Relaxed structures from a DFT study of these cases:
- an O vacancy with added N near the interface of SiO2 on GaN(1-100)
- an O vacancy near the interface of SiO2 on GaN(1-100)

They can include metastable forms and reference structures, such as a clean host or a free molecule. Learned potentials proposed many of the starting structures, and made any amorphous part.

A periodic cell (Ga80H4N81O69Si35, charge -1), relaxed in r2SCAN:
269
Lattice="12.7344 0 0 0 10.3688 0 -0.7418 0.9081 25.2844" pbc="T T T"
N 10.896 4.731 0.37
Ga 1.421 2.842 0.648
Ga 10.919 2.765 0.571
N 1.417 4.799 0.643
Ga 10.949 7.967 0.596
Ga 1.408 8.092 0.595
N 10.861 9.928 0.65
N 1.479 10.079 0.569
N 7.716 4.662 0.68
N 4.604 4.907 0.688
Ga 7.747 8.061 0.669
Ga 4.612 2.945 0.802
Ga 4.565 8.123 0.807
N 4.639 10.075 0.813
Ga 7.748 2.751 0.941
N 7.714 10.025 0.891
Ga 12.492 5.47 1.433
Ga 12.536 0.29 1.478
N 12.531 2.241 1.548
Ga 9.35 5.41 1.512
Ga 2.974 5.54 1.602
N 9.357 7.358 1.579
N 12.555 7.423 1.551
Ga 2.996 0.343 1.672
Ga 9.359 0.264 1.715
N 9.424 2.207 1.713
N 2.993 2.293 1.662
Ga 6.197 5.488 1.674
N 6.178 7.43 1.674
N 2.931 7.483 1.662
Ga 6.166 0.325 1.826
N 6.13 2.262 1.827
N 12.512 4.85 3.314
Ga 12.522 2.889 3.393
N 9.358 4.837 3.385
N 2.974 4.875 3.429
Ga 9.361 8.034 3.422
Ga 12.534 8.071 3.389
N 12.538 10.036 3.353
Ga 2.973 2.921 3.489
Ga 9.386 2.887 3.507
N 6.168 4.865 3.497
Ga 2.948 8.097 3.488
Ga 6.172 8.07 3.509
N 9.359 9.991 3.512
N 2.974 10.054 3.48
Ga 6.162 2.918 3.603
N 6.159 10.018 3.599
Ga 1.352 5.502 4.322
Ga 10.953 5.489 4.315
N 10.959 7.438 4.343
Ga 1.359 0.324 4.356
Ga 4.547 0.324 4.446
Ga 7.782 0.301 4.444
Ga 10.972 0.295 4.365
N 1.363 2.279 4.362
N 4.544 2.277 4.443
N 7.791 2.258 4.436
N 10.976 2.251 4.394
Ga 4.554 5.517 4.39
Ga 7.787 5.493 4.375
N 7.782 7.437 4.383
N 1.355 7.454 4.376
N 4.55 7.462 4.394
Ga 1.366 2.922 6.207
Ga 10.947 2.912 6.226
N 1.362 4.876 6.167
N 4.561 4.879 6.218
N 7.774 4.864 6.204
N 10.938 4.865 6.163
Ga 1.366 8.104 6.215
Ga 4.553 8.104 6.239
Ga 7.772 8.095 6.221
Ga 10.947 8.093 6.188
N 10.952 10.048 6.204
N 1.368 10.061 6.193
Ga 4.556 2.928 6.264
Ga 7.776 2.913 6.264
N 7.766 10.046 6.262
N 4.549 10.055 6.258
Ga -0.205 0.331 7.145
N -0.209 2.284 7.146
N 2.952 2.289 7.135
N 6.167 2.285 7.149
Ga 2.951 5.528 7.116
Ga 6.176 5.517 7.12
Ga 9.363 5.507 7.129
Ga 12.513 5.516 7.119
N 2.951 7.477 7.139
N 6.168 7.466 7.106
N 9.368 7.46 7.123
N 12.516 7.467 7.132
Ga 2.948 0.333 7.155
Ga 6.156 0.33 7.152
Ga 9.367 0.324 7.155
N 9.366 2.278 7.175
N 2.952 4.905 8.945
N 6.184 4.884 8.944
Ga 6.159 8.118 8.947
Ga -0.219 2.938 8.982
Ga 6.165 2.937 8.988
Ga 9.346 2.925 9.024
Ga 2.962 2.952 8.964
N -0.236 4.889 8.955
N 9.353 4.873 8.96
Ga -0.213 8.123 8.979
Ga 2.95 8.121 9.005
Ga 9.363 8.113 8.961
N -0.211 10.076 8.973
N 2.95 10.075 8.976
N 6.148 10.07 8.97
N 9.351 10.07 8.987
Ga 4.579 5.56 9.833
N 4.583 7.506 9.847
N 7.766 7.457 9.828
N 1.378 2.295 9.864
N 4.56 2.295 9.859
N 7.74 2.301 9.947
N 10.941 2.301 9.945
Ga 7.77 5.502 9.903
Ga 10.916 5.514 9.923
Ga 1.353 5.573 9.872
N 1.341 7.518 9.922
N 10.937 7.47 9.905
Ga 1.377 10.705 9.934
Ga 4.546 10.709 9.901
Ga 7.729 10.715 9.887
Ga 10.949 10.712 9.913
N 4.597 4.894 11.615
Ga 7.756 8.116 11.63
Ga 1.392 2.984 11.657
Ga 4.555 2.959 11.671
N 1.33 4.923 11.675
N 7.788 4.867 11.745
Ga 10.943 8.11 11.733
Ga 4.522 8.169 11.732
N 4.513 10.131 11.723
N 7.71 10.065 11.691
N 10.951 10.065 11.73
Ga 7.702 2.926 11.817
Ga 10.955 2.954 11.791
N 10.882 4.897 11.768
Ga 1.411 8.175 11.847
N 1.386 10.133 11.77
Ga 2.975 5.674 12.478
N 6.21 7.434 12.545
N 2.993 7.523 12.537
N 9.339 2.245 12.642
N 2.964 2.534 12.648
Ga 6.144 5.477 12.608
N 9.317 7.502 12.627
Ga 9.32 10.677 12.594
N 6.087 2.201 12.74
N -0.144 2.274 12.666
Ga -0.226 5.515 12.674
Ga 6.107 10.598 12.707
Ga -0.202 10.654 12.74
Ga 9.318 5.513 12.801
N -0.26 7.452 12.797
Ga 2.966 10.785 12.8
H 9.352 2.538 13.621
O 6.232 4.459 14.134
Si 2.972 3.422 14.244
O -0.366 4.535 14.21
Si 6.316 7.967 14.223
Si 9.231 8.258 14.237
O 5.954 9.531 14.219
O 9.197 9.86 14.194
Si 5.812 2.937 14.333
Si 0.048 2.994 14.261
N 3.137 5.151 14.27
O -0.201 9.657 14.296
H 2.959 10.429 14.289
Si 12.19 8.095 14.445
O 9.286 4.986 14.571
O 1.565 2.869 14.846
O 7.822 7.7 14.835
O 4.287 2.746 14.886
O 5.384 6.837 14.904
O 10.632 7.801 14.908
O 11.808 2.034 15.126
Si 3.897 6.325 15.321
O 6.592 2.102 15.457
O 0.242 7.209 15.559
O 3.45 7.862 15.933
Si 9.22 4.66 16.143
Si 11.373 2.357 16.64
O 10.351 3.576 16.577
O 7.821 4.001 16.62
O 3.898 5.442 16.681
Si 7.147 2.578 16.894
O 8.13 1.352 17.206
O 9.394 5.861 17.212
Si 0.232 7.148 17.188
O 10.719 1.055 17.35
O -0.023 2.768 17.448
Si 3.816 8.597 17.366
O 2.739 9.809 17.548
O 1.446 6.16 17.629
O 0.352 8.704 17.605
Si 3.024 5.942 17.938
O 11.666 6.638 17.989
O 5.229 9.226 17.959
Si 9.333 1.049 18.195
O 6.149 2.764 18.16
O 3.62 7.366 18.422
Si 1.374 9.63 18.416
Si 10.177 6.342 18.534
O 0.646 10.996 18.827
Si 0.374 2.213 18.91
O 9.074 10.032 18.914
O 3.345 4.832 19.023
O 9.277 7.543 19.103
O 9.402 2.247 19.29
O 1.682 2.903 19.46
Si 5.645 9.506 19.538
Si 5.758 2.269 19.652
O 1.788 8.803 19.721
O 4.17 2.438 19.839
O 6.067 11.06 19.785
O 11.957 2.68 19.923
Si 3.031 3.558 19.928
O 10.345 5.392 19.867
O 7.018 8.7 19.946
Si 8.648 8.804 19.851
Si 10.504 2.302 20.479
O 4.361 9.156 20.51
O 6.484 3.149 20.836
Si 2.894 8.491 20.84
O 10.679 0.811 21.022
O 3.075 6.897 21.039
O 8.051 5.246 21.103
Si 9.658 4.993 21.287
O 5.275 5.472 21.259
O 9.394 8.959 21.308
O 2.947 4.193 21.409
O 9.986 3.417 21.52
Si 6.624 4.604 21.561
Si 3.705 5.589 21.72
O 12.063 8.964 21.791
Si 10.669 9.814 21.867
O 2.098 9.059 22.135
O 10.264 5.74 22.637
Si 0.62 9.275 22.772
O 0.373 10.876 23.063
O 6.713 4.656 23.186
O 3.404 5.739 23.306
O 10.568 10.376 23.381
O 2.663 0.947 23.817
O 8.241 11.076 23.805
O 8.251 6.641 23.909
O 5.455 11.138 23.87
Si 9.857 6.47 24.045
O 5.621 6.828 24.071
Si 1.117 1.319 24.222
Si 6.893 5.872 24.227
O 0.566 8.446 24.155
Si 9.774 1.054 24.288
O 10.135 2.616 24.347
O 0.792 2.88 24.332
O 10.446 7.922 24.315
Si 4.048 6.671 24.426
H 7.012 8.77 24.443
Si 6.892 1.209 24.535
Si 4.057 1.364 24.489
O 4.111 2.96 24.543
O 3.51 8.163 24.524
O 7.012 2.777 24.671
H 0.721 6.059 24.966

A periodic cell (Ga80H4N81O69Si35, charge +3), relaxed in r2SCAN:
269
Lattice="12.7344 0 0 0 10.3688 0 -0.7418 0.9081 25.2844" pbc="T T T"
N 10.898 4.688 0.413
Ga 10.91 2.719 0.584
N 4.583 4.817 0.615
Ga 10.949 7.931 0.629
Ga 1.396 8.05 0.578
N 1.462 10.039 0.592
Ga 1.409 2.798 0.68
N 7.719 4.606 0.686
N 1.402 4.75 0.661
Ga 4.538 8.033 0.75
Ga 7.734 8.008 0.731
N 10.854 9.883 0.665
Ga 4.592 2.869 0.797
N 4.623 9.992 0.82
Ga 7.73 2.696 0.947
N 7.701 9.958 0.916
Ga 12.527 0.244 1.492
Ga 9.346 5.351 1.526
Ga 12.488 5.427 1.455
N 12.516 2.194 1.577
Ga 6.17 5.414 1.633
Ga 2.976 5.482 1.574
N 9.355 7.305 1.617
N 12.56 7.382 1.58
Ga 9.354 0.213 1.723
Ga 2.986 0.281 1.68
N 2.985 2.232 1.688
N 9.408 2.155 1.733
N 2.924 7.425 1.655
N 6.152 7.361 1.674
Ga 6.143 0.261 1.83
N 6.115 2.198 1.841
N 12.508 4.811 3.348
Ga 12.511 2.848 3.41
N 2.975 4.834 3.429
N 9.349 4.796 3.419
Ga 12.534 8.032 3.408
N 12.53 9.996 3.381
Ga 9.368 2.844 3.522
Ga 2.964 2.877 3.498
N 6.153 4.82 3.491
Ga 2.94 8.047 3.481
Ga 6.145 8.02 3.515
Ga 9.349 7.995 3.459
N 9.35 9.949 3.538
N 2.966 10.004 3.501
Ga 6.143 2.872 3.608
N 6.147 9.966 3.618
Ga 10.949 5.448 4.337
Ga 1.355 5.461 4.33
Ga 1.355 0.284 4.37
Ga 10.968 0.257 4.381
N 1.357 2.241 4.389
N 10.963 2.214 4.42
Ga 7.768 5.449 4.383
Ga 4.547 5.471 4.394
N 1.357 7.414 4.408
N 4.536 7.417 4.423
N 7.76 7.395 4.411
N 10.959 7.4 4.382
Ga 4.537 0.281 4.456
Ga 7.768 0.26 4.455
N 4.535 2.234 4.471
N 7.773 2.218 4.46
Ga 1.358 2.893 6.221
Ga 10.933 2.883 6.243
N 1.363 4.848 6.197
N 7.755 4.837 6.238
N 10.932 4.839 6.204
N 4.557 4.85 6.246
Ga 1.365 8.075 6.237
Ga 7.749 8.062 6.249
Ga 10.946 8.063 6.224
N 1.364 10.031 6.222
N 10.946 10.017 6.235
Ga 4.545 2.898 6.282
Ga 7.755 2.884 6.281
Ga 4.54 8.073 6.26
N 4.54 10.023 6.286
N 7.75 10.013 6.288
Ga 2.95 5.498 7.137
Ga 12.514 5.49 7.14
Ga -0.208 0.302 7.164
Ga 2.942 0.31 7.167
Ga 6.144 0.304 7.173
Ga 9.357 0.299 7.165
N 2.944 2.265 7.169
N 6.152 2.26 7.191
N 9.35 2.254 7.198
N 12.517 2.257 7.173
Ga 6.161 5.488 7.158
Ga 9.351 5.481 7.154
N -0.206 7.444 7.197
N 6.144 7.44 7.168
N 9.358 7.434 7.153
N 2.947 7.451 7.199
Ga -0.232 2.918 8.996
Ga 2.953 2.929 8.986
Ga 6.153 2.92 9.02
Ga 9.329 2.911 9.037
N -0.228 4.876 8.996
N 2.957 4.887 8.986
N 6.168 4.873 9.012
N 9.343 4.86 9.005
Ga -0.198 8.105 9.042
Ga 2.951 8.117 9.042
Ga 6.145 8.099 9.001
Ga 9.356 8.095 8.982
N 6.132 10.05 9.006
N -0.208 10.054 9.011
N 2.95 10.062 9.008
N 9.34 10.051 9.005
N 1.369 2.279 9.9
N 4.545 2.288 9.921
Ga 4.565 5.534 9.887
Ga 1.362 5.556 9.888
N 7.759 7.444 9.872
N 10.939 7.456 9.944
Ga 4.54 10.698 9.925
Ga 7.727 10.709 9.899
Ga 10.935 10.7 9.921
N 7.727 2.296 9.986
N 10.926 2.288 9.96
Ga 7.769 5.49 9.958
Ga 10.917 5.502 9.951
N 4.546 7.487 9.972
Ga 1.378 10.686 9.951
N 1.39 7.505 10.064
Ga 1.355 2.987 11.671
Ga 4.548 2.958 11.721
N 1.345 4.946 11.711
N 4.575 4.912 11.718
Ga 7.778 8.123 11.659
N 7.703 10.071 11.706
N 10.938 10.059 11.742
Ga 10.922 2.946 11.795
N 7.793 4.866 11.828
N 10.9 4.893 11.806
Ga 10.929 8.11 11.759
Ga 4.597 8.16 11.803
N 1.405 10.09 11.805
N 4.505 10.1 11.763
Ga 7.701 2.924 11.852
Ga 1.381 8.157 11.961
Ga 2.964 5.545 12.564
N 6.241 7.436 12.614
Ga 9.314 10.681 12.621
N 9.327 2.244 12.676
N -0.172 2.271 12.654
N 2.928 2.519 12.678
Ga -0.234 5.51 12.725
Ga 6.172 5.472 12.697
N 9.319 7.506 12.675
Ga 6.126 10.646 12.715
Ga -0.222 10.671 12.718
N 6.058 2.242 12.789
Ga 2.96 10.783 12.792
Ga 9.357 5.519 12.864
N -0.253 7.458 12.859
N 3.087 7.473 12.995
H 9.355 2.517 13.663
O -0.151 4.514 14.245
O 6.002 9.609 14.227
O 9.13 9.867 14.212
Si -0.003 2.92 14.272
Si 2.851 3.112 14.344
O 6.099 4.499 14.256
Si 6.364 8.054 14.263
Si 9.215 8.273 14.282
O -0.214 9.732 14.287
H 2.972 10.516 14.291
Si 5.774 2.939 14.408
N 2.774 4.905 14.363
Si 12.154 8.188 14.473
O 9.597 5.105 14.634
Si 3.618 7.44 14.674
O 1.466 2.531 14.9
O 5.183 7.125 14.916
O 7.814 7.685 14.899
O 4.244 2.687 14.974
O 10.623 7.869 14.955
O 11.629 2.094 15.09
O 2.941 5.927 15.412
O 6.532 2.045 15.485
O 0.239 7.403 15.617
O 3.358 8.699 15.623
O 8.386 3.49 16.24
Si 9.524 4.615 16.176
Si 11.464 2.371 16.684
O 10.864 3.868 16.748
Si 7.327 2.46 16.825
Si -0.009 7.313 17.234
Si 3.726 8.852 17.241
O 7.989 1.087 17.311
O 10.611 1.144 17.268
O 9.182 5.683 17.342
Si 2.662 5.963 17.271
O 0.182 2.367 17.387
O 1.124 6.183 17.594
O 3.537 7.252 17.623
O 2.627 9.954 17.662
O 0.253 8.805 17.772
O 3.214 4.607 17.871
O 11.341 6.876 17.873
O 5.126 9.281 17.939
O 6.488 3.099 18.054
Si 9.31 0.967 18.206
Si 9.978 6.354 18.585
Si 1.349 9.617 18.61
O 9.277 9.905 18.886
Si 0.478 2.148 18.962
O 8.945 7.432 19.171
O 9.373 2.177 19.293
Si 3.088 3.854 19.344
O 0.734 10.944 19.26
O 1.777 2.97 19.369
O 6.058 0.949 19.486
Si 5.917 2.546 19.476
O 4.357 2.92 19.535
Si 5.606 9.775 19.46
O 1.963 8.57 19.668
O 11.959 2.721 19.781
O 10.432 5.495 19.904
Si 8.581 8.829 19.86
O 6.95 8.97 19.931
Si 10.542 2.3 20.425
O 4.293 9.662 20.432
O 2.978 4.93 20.539
O 6.647 3.182 20.787
Si 3.015 8.747 20.884
O 10.75 0.83 21.012
O 8.184 5.287 21.164
O 5.468 5.481 21.151
O 3.698 7.346 21.196
Si 9.781 5.014 21.317
O 9.361 8.979 21.298
O 10.088 3.43 21.477
Si 3.923 5.808 21.504
Si 6.771 4.609 21.551
O 12.046 8.963 21.771
Si 10.655 9.823 21.834
O 2.052 9.232 22.071
O 10.363 5.713 22.701
Si 0.581 9.316 22.755
O 3.513 5.628 23.085
O 0.301 10.899 23.095
O 6.765 4.609 23.182
O 10.534 10.339 23.365
O 2.63 0.886 23.842
O 8.218 11.004 23.833
O 8.283 6.61 23.941
O 5.436 11.043 23.89
Si 9.892 6.436 24.08
O 5.636 6.77 24.068
O 0.591 8.451 24.123
Si 1.094 1.298 24.243
Si 6.922 5.825 24.224
Si 9.755 1.004 24.29
Si 4.042 6.547 24.312
O 10.099 2.57 24.367
O 0.802 2.864 24.363
O 10.479 7.886 24.371
Si 6.867 1.142 24.545
Si 4.037 1.286 24.492
O 4.107 2.88 24.548
O 3.474 8.031 24.479
H 7.056 8.663 24.494
O 6.973 2.711 24.687
H 0.691 5.986 24.974

A periodic cell (Ga80H4N81O69Si35, net moment 1 μB), relaxed in r2SCAN:
269
Lattice="12.7344 0 0 0 10.3688 0 -0.7418 0.9081 25.2844" pbc="T T T"
N 10.896 4.729 0.371
Ga 1.421 2.841 0.644
Ga 10.92 2.764 0.568
N 1.418 4.797 0.643
Ga 10.949 7.966 0.594
Ga 1.408 8.091 0.593
N 1.479 10.077 0.569
N 7.717 4.661 0.682
N 4.604 4.904 0.69
Ga 7.748 8.059 0.668
N 10.862 9.926 0.651
Ga 4.612 2.943 0.799
Ga 4.566 8.121 0.804
N 4.639 10.072 0.814
Ga 7.749 2.75 0.938
N 7.715 10.023 0.892
Ga 12.492 5.469 1.427
Ga 12.536 0.289 1.473
N 12.531 2.24 1.549
Ga 9.351 5.409 1.509
Ga 2.974 5.54 1.598
N 9.358 7.357 1.583
N 12.555 7.422 1.553
Ga 2.996 0.342 1.668
Ga 9.36 0.262 1.712
N 9.424 2.206 1.714
N 2.993 2.292 1.663
Ga 6.198 5.486 1.671
N 6.178 7.429 1.676
N 2.931 7.482 1.663
Ga 6.167 0.323 1.823
N 6.13 2.261 1.828
N 12.512 4.85 3.315
Ga 12.522 2.889 3.388
N 9.358 4.838 3.388
N 2.974 4.876 3.43
Ga 9.361 8.034 3.42
Ga 12.534 8.072 3.385
N 12.538 10.037 3.355
Ga 2.973 2.922 3.484
Ga 9.386 2.887 3.504
N 6.168 4.865 3.499
Ga 2.948 8.098 3.483
Ga 6.172 8.071 3.505
N 9.36 9.991 3.514
N 2.974 10.055 3.482
Ga 6.163 2.918 3.599
N 6.159 10.019 3.601
Ga 1.352 5.503 4.315
Ga 10.954 5.49 4.31
N 10.961 7.439 4.349
Ga 1.359 0.326 4.35
Ga 4.548 0.326 4.44
Ga 7.783 0.302 4.44
Ga 10.972 0.296 4.36
N 1.364 2.281 4.364
N 4.544 2.279 4.445
N 7.791 2.259 4.439
N 10.976 2.252 4.397
Ga 4.554 5.518 4.383
Ga 7.788 5.494 4.37
N 7.781 7.438 4.388
N 1.356 7.455 4.38
N 4.549 7.463 4.397
Ga 1.365 2.926 6.2
Ga 10.947 2.915 6.22
N 1.362 4.88 6.17
N 4.562 4.884 6.221
N 7.775 4.867 6.207
N 10.938 4.869 6.166
Ga 1.365 8.11 6.208
Ga 4.554 8.109 6.231
Ga 7.772 8.099 6.217
Ga 10.947 8.097 6.185
N 1.369 10.066 6.196
N 10.951 10.051 6.208
Ga 4.556 2.931 6.259
Ga 7.777 2.916 6.259
N 7.766 10.049 6.266
N 4.549 10.059 6.261
Ga -0.207 0.337 7.138
Ga 2.948 0.341 7.145
Ga 6.157 0.336 7.147
N -0.209 2.289 7.149
N 2.952 2.296 7.138
Ga 2.951 5.531 7.106
Ga 6.177 5.519 7.112
Ga 9.363 5.511 7.124
Ga 12.512 5.519 7.111
N 2.952 7.483 7.145
N 6.164 7.47 7.115
N 9.369 7.465 7.128
N 12.521 7.471 7.142
Ga 9.367 0.329 7.152
N 6.167 2.29 7.153
N 9.366 2.283 7.179
N 2.953 4.916 8.947
N 6.186 4.893 8.946
Ga 6.169 8.128 8.939
Ga -0.224 2.944 8.975
Ga 6.17 2.943 8.982
Ga 9.346 2.932 9.019
Ga 2.961 2.959 8.957
N -0.238 4.898 8.958
N 9.353 4.88 8.963
Ga -0.224 8.134 8.971
Ga 2.951 8.139 8.986
Ga 9.363 8.122 8.956
N -0.211 10.083 8.977
N 2.95 10.086 8.98
N 6.147 10.077 8.975
N 9.35 10.077 8.993
Ga 4.584 5.556 9.818
N 7.765 7.466 9.835
Ga 4.548 0.357 9.89
Ga 7.731 0.356 9.887
N 1.378 2.308 9.867
N 4.56 2.307 9.863
Ga 7.774 5.509 9.902
Ga 10.913 5.522 9.921
Ga 1.349 5.569 9.858
N 1.351 7.524 9.935
N 4.574 7.512 9.86
N 10.938 7.479 9.912
Ga 1.374 10.723 9.922
Ga 10.946 10.722 9.913
N 7.739 2.31 9.953
N 10.941 2.31 9.95
N 4.603 4.902 11.612
Ga 7.771 8.129 11.631
Ga 1.383 2.983 11.656
Ga 4.563 2.958 11.672
N 1.329 4.931 11.674
N 7.79 4.878 11.749
Ga 10.926 8.124 11.734
Ga 4.618 8.215 11.693
N 4.518 10.147 11.726
N 7.708 10.076 11.698
N 10.95 10.077 11.736
Ga 7.706 2.936 11.817
Ga 10.95 2.965 11.79
N 10.882 4.909 11.771
Ga 1.303 8.219 11.803
N 1.378 10.153 11.771
N 2.977 7.486 12.324
Ga 2.981 5.597 12.453
N 9.339 2.258 12.648
Ga 6.156 5.481 12.612
N 6.215 7.445 12.551
N 9.316 7.51 12.638
Ga 9.319 10.693 12.601
N 6.084 2.217 12.749
N -0.145 2.292 12.674
N 2.963 2.551 12.654
Ga -0.235 5.521 12.676
Ga 6.119 10.621 12.72
Ga 9.319 5.517 12.813
N -0.259 7.464 12.799
Ga -0.216 10.681 12.753
Ga 2.963 10.812 12.795
H 9.352 2.552 13.628
O 6.225 4.474 14.141
O -0.366 4.555 14.215
Si 6.325 7.981 14.235
Si 9.235 8.273 14.247
O 5.936 9.537 14.219
O 9.195 9.872 14.199
Si 0.04 3.012 14.273
Si 5.813 2.95 14.347
Si 2.966 3.44 14.255
N 3.137 5.193 14.266
O -0.18 9.666 14.295
H 2.96 10.388 14.269
Si 12.194 8.11 14.459
O 9.289 4.989 14.575
O 7.824 7.714 14.842
O 4.281 2.782 14.896
O 1.562 2.899 14.853
O 5.39 6.839 14.893
O 10.638 7.816 14.911
O 11.811 2.041 15.129
Si 3.927 6.31 15.363
O 6.576 2.097 15.463
O 0.253 7.21 15.549
O 3.458 7.843 15.929
Si 9.221 4.654 16.151
O 10.362 3.58 16.578
O 7.821 3.985 16.606
Si 11.376 2.353 16.652
O 3.912 5.405 16.694
Si 7.149 2.565 16.902
O 8.135 1.339 17.194
O 9.377 5.857 17.215
Si 0.231 7.123 17.185
O 10.716 1.046 17.344
Si 3.811 8.584 17.378
O -0.014 2.751 17.455
O 2.721 9.784 17.537
O 1.453 6.134 17.601
O 0.342 8.676 17.612
Si 3.019 5.911 17.949
O 11.665 6.595 17.965
O 5.221 9.213 17.961
Si 9.332 1.04 18.195
O 6.157 2.753 18.17
O 3.621 7.337 18.412
Si 1.362 9.607 18.422
Si 10.176 6.329 18.536
O 0.627 10.97 18.825
Si 0.372 2.189 18.921
O 9.067 10.026 18.914
O 3.325 4.798 19.026
O 9.297 7.545 19.099
O 9.401 2.243 19.282
O 1.689 2.854 19.479
Si 5.647 9.49 19.543
Si 5.767 2.255 19.664
O 1.794 8.779 19.718
O 6.074 11.044 19.784
O 4.18 2.423 19.852
O 11.952 2.669 19.923
Si 3.028 3.528 19.947
O 10.343 5.381 19.866
O 7.02 8.68 19.938
Si 8.651 8.795 19.853
Si 10.497 2.294 20.479
O 4.361 9.139 20.508
O 6.495 3.134 20.844
Si 2.895 8.475 20.847
O 10.668 0.802 21.018
O 3.076 6.88 21.038
O 8.049 5.241 21.101
Si 9.656 4.985 21.289
O 5.271 5.451 21.258
O 9.391 8.95 21.31
O 2.942 4.178 21.418
O 9.979 3.409 21.52
Si 6.626 4.593 21.564
Si 3.704 5.574 21.725
O 12.062 8.96 21.79
Si 10.667 9.807 21.869
O 2.095 9.05 22.134
O 10.262 5.734 22.637
Si 0.617 9.269 22.772
O 0.374 10.871 23.061
O 6.715 4.654 23.189
O 3.405 5.731 23.31
O 10.569 10.373 23.382
O 2.664 0.942 23.818
O 8.242 11.072 23.806
O 8.252 6.643 23.912
O 5.455 11.133 23.871
Si 9.858 6.468 24.044
O 5.62 6.827 24.073
Si 1.118 1.316 24.219
Si 6.893 5.872 24.227
O 0.565 8.441 24.157
Si 9.774 1.052 24.287
O 10.136 2.614 24.347
O 0.792 2.877 24.331
O 10.45 7.918 24.316
Si 4.048 6.668 24.426
H 7.014 8.766 24.444
Si 6.893 1.206 24.534
Si 4.057 1.361 24.487
O 4.112 2.956 24.542
O 3.506 8.159 24.526
O 7.012 2.773 24.671
H 0.722 6.058 24.966
